Q: What does r²SCAN+U give for SrMn(SO₄)₂ in R-3?
A: The shortest S–O distance is 1.48 Å, the shortest Mn–O distance is 2.19 Å and the shortest Sr–O distance is 2.82 Å.

Q: What does r²SCAN+rVV10 give for C₁₀H₁₂N₂OS₂ in P-1?
A: The shortest H–N distance is 1.03 Å, the shortest C–H distance is 1.08 Å, the shortest C–N distance is 1.29 Å, the shortest C–O distance is 1.35 Å, the shortest C–C distance is 1.38 Å and the shortest C–S distance is 1.67 Å.

Q: What does DFT (r2SCAN) give for MgTi₄AlN₂ in P-6m2?
A: The shortest Ti–N distance is 2.06 Å, the shortest Ti–Al distance is 2.82 Å and the shortest Mg–Mg distance is 3.01 Å.

Q: What does r²SCAN+rVV10 give for Sr₆BiAs₂I₃ in C2/m?
A: The shortest Sr–As distance is 3.09 Å, the shortest Sr–Bi distance is 3.25 Å and the shortest Sr–I distance is 3.46 Å.